Calculated properties

* Ta_Si defect 4.6 Å beneath the Si/Ti-terminated (131) surface of C54 TiSi<sub>2</sub>, axes a < b < c: rev-vdW-DF2 Δz of Ta from the topmost clean-surface atoms (positive outward) -4.72 Å, off-centre displacement of the tantalum atom 0.15 Å, Ta–Ti NN distance 2.59 Å, Ta–Si NN distance 2.64 Å, AIM atomic charge q_Ta 0.30 e, largest shift in a host atom's position 0.10 Å